First-principles data

harmonic transition-state theory on r2SCAN+rVV10//rev-vdW-DF2 gives the reaction CH2CHCC* → CHCHCC* + H* on Mo/N-terminated β-Mo2N(001) (remark: the same calculation in rev-vdW-DF2 missed its lab check on barriers) a base-10 logarithm of the per-site reverse rate constant in s⁻¹ at 300 °C and unit coverages of 8.2. harmonic transition-state theory on optB88-vdW//rev-vdW-DF2 gives the dissociation step *Al(CH3)Br2 → *AlBr2 + *CH3 on the (110) facet of Mo (remark: the same calculation in rev-vdW-DF2 missed its lab check on barriers; a lower path, on which other bonds change too, may exist; only an estimate, as no saddle converged; a reactant or product has no intact minimum) a base-10 logarithm of the per-site reverse rate constant in s⁻¹ at 300 °C and unit coverages of -9.1. harmonic transition-state theory on rev-vdW-DF2 gives the reaction C2* → 2 C* on Si-terminated C54-TiSi2(111) (remark: this method missed its lab check on barriers; the surface itself rearranges) a base-10 logarithm of the per-site reverse rate constant in s⁻¹ at 300 °C and unit coverages of 0.0. harmonic transition-state theory on optB88-vdW//rev-vdW-DF2 predicts that CH3CH(CH3)OH ligand detachment from Ti(CH3CH(CH3)OH)(NH2)* to give Ti(NH2)* and CH3CH(CH3)OH* on the N/Ti termination of TiN(100) (remark: the same calculation in rev-vdW-DF2 missed its lab check on barriers; only an estimate, as no saddle converged; a reactant or product has no intact minimum) has a base-10 logarithm of the per-site reverse rate constant in s⁻¹ at 300 °C and unit coverages of 10.9. harmonic transition-state theory on RPBE//rev-vdW-DF2 gives H transfer from HCOOH* to hfac* to form Hhfac* and HCOO* on the Ru(0001) surface (Hhfac: hexafluoroacetylacetone (enol), hfac: hexafluoroacetylacetonate) a base-10 logarithm of the per-site reverse rate constant in s⁻¹ at 300 °C and unit coverages of 7.4. harmonic transition-state theory on RPBE//rev-vdW-DF2 predicts that SiH3F(a) → SiH3(a) + F(a) on the Ir(111) facet (remark: it probably has a faster way to split; only an estimate, as no saddle converged; a reactant or product has no intact minimum) has a base-10 logarithm of the per-site reverse rate constant in s⁻¹ at 300 °C and unit coverages of 13.1. harmonic transition-state theory on optB88-vdW//rev-vdW-DF2 gives the AlI2* + CuCl* → AlClI2* + Cu* step on the (001) surface of θ-CuAl2 with Al termination (remark: the same calculation in rev-vdW-DF2 missed its lab check on barriers; the surface itself rearranges) a base-10 logarithm of the per-site reverse rate constant in s⁻¹ at 300 °C and unit coverages of 10.4. harmonic transition-state theory on rev-vdW-DF2 predicts that CH2NH2(ads) → CH2(ads) + NH2(ads) on hexagonal MoSi2(10-11) (Si termination) (remark: this method missed its lab check on barriers) has a base-10 logarithm of the per-site reverse rate constant in s⁻¹ at 300 °C and unit coverages of -6.4.